First-principles data

ZrTeS4 [P2/m, No. 10], sheet, 2 ML / HISS+SOC (remark: doubtful: the k-points may have missed a band edge, or a crossing of bands) / electron effective mass: 0.31 m_0
HfTiInAl [P4mm], Zr substituting for Hf, 1 in 8 / DFT-PBEsol / density of electronic states g(E) within roughly 0.4 eV on either side of the Fermi level: 0.756 states/eV per atom
Ni-Au compound NiAu3 [I4/mmm, No. 139], point defect Pd_Au (site 3 of 3), doped with 3.33% palladium / DFT-r2SCAN / a: 4.012 Å / c lattice constant: 15.65 Å / mean dopant-site bond length (CN = 12): 2.790 Å / atomic volume change ΔΩ/Ω0: -0.360 %
Ti2Cl3I3 [Amm2] / r2SCAN+D3(BJ) (remark: doubtful: the cell's symmetry or starting geometry may have kept it from a lower structure) / highest spin magnetic moment among all atomic sites: 0.003 Bohr magnetons
Sc-Fe-Al compound ScFeAl5 [P4/mmm, No. 123], point defect Os_Fe, on 1 of 4 sublattice sites / OFR2 / density of electronic states g(E) within roughly 0.4 eV on either side of the Fermi level: 0.410 states/eV per atom
HgCd4STe4(11-20) [R3m, No. 160], 9.0-Å-thick slab / EV93 / VBM depth below vacuum: 5.0 eV
W4Ti2CN5 [P3m1, No. 156], point defect V_Ti^× (next to 6 N), 48-atom simulation cell / DFT-r2SCAN / density of electronic states g(E) within roughly 0.4 eV on either side of the Fermi level: 0.422 states/eV per atom
Sc10Sb3As5Se2 [Pm, No. 6] / DFT-PBEsol / cell volume per atom: 21 A^3/atom
Y-Pt-Ga compound Y2PtGa2, (010) film, ≈8-Å-thick layer with the outermost Ga substituted by Pb, indices in the ordered crystal's lattice basis / HISS / calculated electronic band gap: 0.0 eV
beta-copper(I) iodide [P-3m1, No. 164] / v2-sregTM / electron effective mass: 0.24 m_0; vs expt.: CuI (F-43m): electron mass = 0.33 m_e (weighted average over directions)
Fe5Sn [C2/m], (110) surface, 14.2 Å film / DFT-r2SCAN / surface energy γ: 2.2 J/m^2
CaPtP [Pmc21], (110) surface, 7.7 Å film / HISS / calculated smallest direct gap: 0.432 eV